First-principles data

Y2TeO6 (R-3) was studied in PBEsol, where its unit cell dimension a equals 5.948 Å, its unit cell dimension c equals 14.97 Å, its ρ equals 4.360 g/cc, its average nearest-neighbor distance equals 1.973 Å and its min. internuclear distance equals 1.920 Å. ilmenite cadmium metastannate was studied in PBEsol, where its effective mass of electrons equals 0.16 m₀. Within r2SCAN, the (110) chalcopyrite cadmium germanium diarsenide surface (4.2 Å film) is found to have a CBM depth below vacuum of 4.4 eV. Within PBE, the (110) B2 LaZn surface (13.3 Å film) is found to have a specific surface energy of 0.8 J m⁻².